Q: What does r2SCAN+rVV10//rev-vdW-DF2 give for the elementary step HCOOH* → HCOO* + H* on O-covered Ru(0001) with 9.8 preadsorbed O atoms per nm² (slab cell with a surface area of 1.02 nm²) (remark: not checked against measurements)?
A: The reaction energy at infinite separation of the adsorbed species is -0.38 eV.

Q: What does HISS give for Cu at the Mg position in periclase (magnesium oxide) (overall spin moment 2 μB when the defect charge is +1, 1 μB when it is 0)?
A: The mass-weighted displacement ΔQ between charge states +1 and 0 is 1.35 amu^½ Å and the maximum atomic displacement between charge states +1 and 0 is 0.17 Å.

Q: What does PBEsol (partly with r2SCAN force constants) + T-matrix and Boltzmann transport give for Be on Ga's site in ZnInGaO4 [R3m] (ordered model, charge +1, no free-carrier scattering, 1e20 defects/cm³, averaged over directions) (remark: the same calculation in r2SCAN missed its lab check on dopants that give free carriers; the defect's scattering is probably a little low; the real, disordered material conducts heat much less well)?
A: The κ_L at 200 K is 27.2 W m⁻¹ K⁻¹, the κ_L at 400 K is 12.8 W m⁻¹ K⁻¹ and the κ_L at 600 K is 8.58 W m⁻¹ K⁻¹.

Task: estimate the DFT (LDA) result for anatase TiO2 with 1 Pb for Ti and 2 F for O in 16 formula units (lowest arrangement found, stress-free, space group P-4m2, the ideal anatase cell's axes a ≤ b) (remark: the same calculation in r2SCAN+rVV10 missed its lab check).
Answer: a-axis soft-mode frequency 239 1/cm, soft-mode frequency (E ∥ b) 239 1/cm, soft phonon frequency for polarization along c 264 1/cm, relative weight of the soft mode in the phonon part of the permittivity (E ∥ a) 0.16, soft-mode fraction of the ionic dielectric constant along b 0.16 and Δε_soft/ε_ion along c 0.14